{"formula": "reaction Al(CH3CH(CH2)CH3)3(g) + 1/3 [CuCl]3(g) → Cu(s) + Al(CH3CH(CH2)CH3)2Cl(g) + CH3C(CH2)CH3(g) + 1/2 H2(g)", "xc": "ωB97M-V with measured sublimation enthalpies", "remark": "this method missed its lab check", "ΔHr at 298 K [eV]": -0.59}
{"formula": "gaseous TiCl3(NMe2)", "case": "name: trichloro(dimethylamido)titanium", "xc": "PBE0-D3(BJ)//ωB97X-D3(BJ)", "remark": "not checked against measurements; the ion is at best metastable", "IE_ad [eV]": 8.59}
{"formula": "Si vacancy near the SiO2 interface on both polar faces of 4H-SiC (model 3)", "case": "0.6 Å into 4H-SiC from interface 1, the Si face (0001) against SiO2, site bonded to 3 C + 1 O", "xc": "hybrid DFT (HSE06)", "remark": "one site in one model; includes a wider rearrangement of the stack; this method missed its lab check", "effective U for charge state -2 [eV]": 0.86, "effective U for charge state -3 [eV]": 0.63}
{"formula": "bare AlN(10-10)", "case": "ordered monolayer of the thiol C11H25NS (R-SH → RS* + H*, R = 11-aminoundecyl, H* on a surface anion), 4.32 molecules per nm², 2 per cell", "xc": "rev-vdW-DF2", "remark": "this kind of calculation missed its lab check", "d_SAM (top uncoated-surface atom to top adsorbate atom, excl. H) [Å]": 13.8}
{"formula": "SiClCH2CHCH2 adsorbate on a Ni/Si-terminated NiSi(010) slab (bulk axes b < a < c)", "xc": "RPBE//rev-vdW-DF2", "remark": "the same calculation in rev-vdW-DF2 missed its lab check", "E_f (vs. CH4(g), SiH4(g), HCl(g), H2(g)) [eV]": 1.42}
{"formula": "aqueous cleavage of the Si-N bond of Si(OSi(OH)3)(OH)2-NHSiH3 (a cluster model of nitride with silica on it) by HO2⁻ (keeping its O-O bond)", "case": "3 added explicit waters, c(etchant) = 1 mol/L, along the associative path", "xc": "ωB97M-V/SMD//B3LYP-D4", "remark": "this method missed its lab check; ωB97M-V's Si-N barriers are far below those from measured etch rates", "gas-phase electronic contribution to ΔG‡ at 25 °C [kJ/mol]": 51.4, "contribution of implicit solvation to the free energy of activation at 25 °C [kJ/mol]": -1.7, "zero-point component ΔE_ZPE of the Gibbs activation energy at 25 °C [kJ/mol]": -10.7, "thermal enthalpy component of the free energy barrier at 25 °C [kJ/mol]": -1.0, "entropic contribution (−TΔS‡) to the Gibbs free energy of activation at 25 °C [kJ/mol]": 3.4}
{"formula": "α-quartz silica", "case": "C_O-K_i pair, charge 0, spin 1/2, about C1 symmetry, nucleus: K with 8 O at 2.48 to 3.01 Å, part of the defect, 4.96 Å from the atom with the most spin", "xc": "DD-PBE0 on HSE06 geometries", "spin-up minus spin-down electron count in the atom's Voronoi cell [electrons]": 0.000}
{"formula": "4H-silicon carbide", "sg": "#186", "case": "B_Si-S_C pair, 4H polytype, charge +1, Cs symmetry, atom: the defect's B, with 3 C and 1 S as neighbours", "xc": "HSE06 at r2SCAN's lattice", "Einstein wavenumber ν̃_E in the stiffest direction with the remaining atoms held fixed [cm-1]": 714}
{"formula": "adsorbed AsH3 on bare Al(111)", "case": "adsorbed as the whole molecule, 0.91 per square nanometre", "xc": "r2SCAN+rVV10", "remark": "this method missed its lab check", "adsorption energy, defined as E(adsorbate/surface) − E(surface) − E(free adsorbate) [eV]": -0.31}
{"formula": "Al2O3 on (0001)-oriented GaN", "case": "N atom (bonded to 4 Ga at 1.88 to 2.10 Å; 2.5 Å from the defect's centre; 3.6 Å into the GaN from the interface at the Ga face (0001) of GaN) at a Ga vacancy (charge -3; 6.1 Å into the GaN from the interface at the Ga face (0001) of GaN) in a stack", "xc": "PBEsol ΔSCF on HSE06 geometries", "remark": "atoms' shifts narrowly missed their lab check; one small model of the interface; the glass has partly ordered", "contribution of final-state effects to the nitrogen 1s XPS peak shift from the mean position inside the GaN without the defect [eV]": 0.12}
{"formula": "non-crystalline InGaZnO4 formed by cooling at 3 kelvin per picosecond", "case": "O atom (neighbours In at 2.03 Å (which has 5 O), In at 2.13 Å (5 O), In at 2.20 Å (6 O); 2.76 Å from the defect) at an O vacancy (charge +2; the missing O was bonded to 1 In and 1 Ga; nearest metals In at 2.3 Å, Zn at 2.9 Å, Ga at 3.1 Å, In at 3.2 Å and In at 3.3 Å)", "xc": "r2SCAN with half a core hole", "remark": "such values missed their lab check; a learned potential made the glass; includes a lasting rearrangement of the glass", "shift in the O K-edge absorption threshold with respect to the same atom without the defect [eV]": -1.26, "shift of the intensity-weighted mean energy of the O K-edge absorption vs. the same atom with the defect absent [eV]": -0.23}
{"formula": "O dangling bond with a single Al back neighbor near the interface of an amorphous Al2O3 film on monolayer MoS2", "case": "0.9 Å into the amorphous Al2O3 from interface 2, total charge 0, reaction: O-H + H′2 → O-H′ + HH′", "xc": "r2SCAN+rVV10", "remark": "one path at one site in one model; not checked against measurements", "forward energy barrier [eV]": 1.77, "reverse activation energy [eV]": 1.77, "reaction energy, ΔE [eV]": 0.00}